Computed values

Q: What does PBE0-D3(BJ) on r2SCAN+rVV10 geometries give for one N2 molecule in CaMgSi₂O₆ with an amorphous structure (at one cell's bottleneck, in a ring of 2 Mg, 4 Si and 6 O atoms, centred 1.74 Å from the nearest atom of the undisturbed glass, closest contact N to Mg 2.38 Å) (remark: not checked against measurements; a learned potential made the glass; bonds of the glass change)?
A: The barrier to permeation (highest point of the easiest path through the glass, relative to the free gas) is 1.99 eV and the barrier to diffusion (highest point of the easiest path through the glass, relative to the lowest site) is 1.80 eV.

Q: What does LAK on r2SCAN geometries give for an O atom (bonded to 3 In and 1 Ga at 2.05 to 2.32 Å) in amorphous In-Ga-Zn oxide (In:Ga:Zn = 3:1:1) (defect-free, quenched sample 5) (remark: such values missed their lab check; a learned potential made the glass; the sign means little, as η is near 1)?
A: The quadrupole coupling C_Q of ¹⁷O is 2.56 MHz.

Task: estimate the r2SCAN ΔSCF result for an In atom (with a share of the trapped electrons; neighbours O at 2.10, 2.14 and 2.30 Å; nearest metal Zn at 2.93 Å; 1.77 Å from the defect) at an O vacancy (charge 0; the missing O was bonded to 1 In and 3 Zn; nearest metals In at 1.8 Å, Zn at 1.9 Å, Zn at 2.1 Å, Zn at 2.7 Å and Zn at 3.7 Å) in non-crystalline In–Ga–Zn oxide with [In]:[Ga]:[Zn] = 5:1:6 (remark: not checked against measurements; a learned potential made the glass).
Answer: core-level In 3d binding-energy shift (relative to its element's mean in the defect-free film) -0.07 eV

Q: What does r2SCAN+rVV10//rev-vdW-DF2 give for the reaction Ru(Me-amd)2(CO)2* → Ru(CH3NC(CH3)NCH2)(Me-amd)(CO)2* + H* on Ru(0001) precovered with 5.7 NH per nm² (1.59 nm² cell, Me-amd: N,N'-dimethylacetamidinate) (remark: the same calculation in rev-vdW-DF2 missed its lab check on clean surfaces' barriers; the clean surface was searched harder than the layer)?
A: The energy of the transition state less that on the clean surface, both relative to the gas is 1.42 eV.

Q: What does r2SCAN ΔSCF give for an O atom (neighbours Ga at 1.85 Å (which has 4 O), Ga at 1.87 Å (4 O), Ga at 1.97 Å (5 O)) (the higher in initial-state shift of 2 such) in amorphous Ga-Zn oxide (Ga:Zn = 2:1) (defect-free, quenched sample 3) (remark: not checked against measurements; a learned potential made the glass)?
A: The core-level O 1s binding-energy shift (relative to its element's mean in the defect-free film) is 0.72 eV.

Q: What does PBEsol ΔSCF on r2SCAN+rVV10 geometries give for a Co atom (in C4CoO4; bonded to 4 C, and to 3 Cu of the surface; one of 2 alike) of reacted Co2(CO)8 (split into 2 × C4CoO4 (on Cu)) on clean Cu(111) (coverage = 1.14/nm2) (remark: its lab check passed, but had no case like this; its calibration, in a metal, may not carry over; other products may be lower; less sure for a transition metal in a compound)?
A: The core-level Co 2p3/2 binding energy (from the Fermi level, calibrated to one measured line) is 779.87 eV.

Q: What does r2SCAN+rVV10 give for a Co atom (bonded to 7 C, and to Si of the surface) of intact adsorbed CoCp(CO)2 on surface of dried amorphous SiO₂, with exposed Si atoms under strain and 1.4 free OH per square nanometre (coverage = 0.69/nm2) (remark: one small patch, and a learned potential made the glass; the surface is metastable, as it has a lower form; at best metastable, as a reacted form is lower)?
A: The shortest bond length Co-C is 1.73 Å, the longest bond length Co-C is 2.11 Å, the bond length Co-Si (to the surface) is 2.62 Å and the height above the adsorbate-free surface's top heavy atom is 1.0 Å.

Task: estimate the r2SCAN with semicore states result for an O atom (bonded to 4 In at 2.12 to 2.33 Å) in amorphous In-Ga oxide (In:Ga = 2:1) (defect-free, quenched sample 8) (remark: such values missed their lab check; a learned potential made the glass).
Answer: quadrupole coupling C_Q of ¹⁷O 1.91 MHz

Task: estimate the rev-vdW-DF2 result for the sublimation 1/2 Ga2(C3H7S)6(s) → GaC9H21S3(g) (C3H7S has SMILES CC(C)[S-]) (ordered model of a disordered molecular crystal, space group P-1, Z = 1 (primitive cell), hypothetical packing from the Al analogue) (remark: this method missed its lab check on differences between like compounds).
Answer: change in zero-point energy on sublimation -3.0 kJ/mol

Q: What does r2SCAN give for cubic scandium trialuminide (Pm-3m) (L1_2 structure, equibiaxial tension in the (111) plane with equal in-plane strains, free along the normal) (remark: past the first instability in r2SCAN)?
A: The strain energy (at 24% biaxial strain) is 623.3 meV/atom and the strain energy (at 26% biaxial strain) is 689.3 meV/atom.

Q: What does r2SCAN+rVV10//rev-vdW-DF2 give for the fragmentation of surface-bound Al(CH₃CH(CH₂)CH₃)F into AlF and CH₃CH(CH₂)CH₃ adsorbates on the aluminum-terminated (100) facet of NiAl (remark: this method puts whole depositions too far uphill)?
A: The reaction energy (each species adsorbed separately) is -0.34 eV.

Q: What does RPBE give for N solute atom at the [001] symmetric tilt Σ5 (210) grain boundary in face-centred cubic Ag (solute concentration at the boundary of 1 atom/0.75 nm²) (remark: only its sign in r2SCAN was checked against measurements)?
A: The Rice-Wang change in the work of separation per solute atom (negative if embrittling) (solute at its most stable site on either fracture surface) is -0.17 eV.

Q: What does r2SCAN+rVV10 give for gallium and phosphorus co-doped Hf₀.₅Zr₀.₅O₂, monoclinic P21/c polymorph, 6.25% and 6.25% of cation sites respectively (cell and ions relaxed to zero stress, single Hf₁₄Zr₁₄Ga₂P₂O₆₄ SQS cell)?
A: The monoclinic angle is 98.2 degrees and the volume per cation site is 34.63 Å³.

Task: estimate the HSE06 + one-dimensional multiphonon theory result for a H interstitial defect neighboring a Ga dopant on a Si site in 4H-silicon carbide (k configuration on the Si sublattice, M(q = -1) = 1 μ_B, M(q = -2) = 0 μ_B) (remark: one charge is never the lowest (negative U); the pair isn't bound at some charges; from an extrapolated curve; other routes probably dominate; such values missed their lab check badly, and real capture can be far faster).
Answer: direct multiphonon capture cross-section at 300 K (hole capture at charge -2) 1.1e-17 cm², direct multiphonon capture cross-section at 150 K (hole capture at charge -2) 1.6e-17 cm², direct multiphonon capture cross-section at 450 K (hole capture at charge -2) 1.2e-17 cm², direct multiphonon capture coefficient at 300 K (hole capture at charge -2) 9.8e-11 cm³/s and activation energy of the capture cross-section near 300 K (hole capture at charge -2) 0.00 eV

Q: What does HSE06 give for a Nb dopant on a Zr site neighboring a C dopant on an O site in monoclinic zirconium dioxide (charge 0, spin 1/2, on the O site with 4 Zr at a mean 2.21 Å, about C1 symmetry, nucleus: Zr with 6 O at 2.04 to 2.32 Å and 1 C at 2.27 Å, 2.27 Å from the atom with the most spin) (remark: hardly checked against measurements for such a metal; this charge is never the stable one; the isotropic part is numerically unsure by about 3 MHz; the isotropic part lacks core polarization)?
A: The principal ⁹¹Zr hyperfine value (smallest in size) is -18.6 MHz, the principal ⁹¹Zr hyperfine value (middle in size) is -21.1 MHz and the principal ⁹¹Zr hyperfine value (largest in size) is -35.9 MHz.

Task: estimate the PBEsol result for the (30-31)[1-210] symmetric tilt grain boundary in hcp Hf (remark: the same calculation in r2SCAN missed its lab check).
Answer: grain boundary energy 0.721 J/m²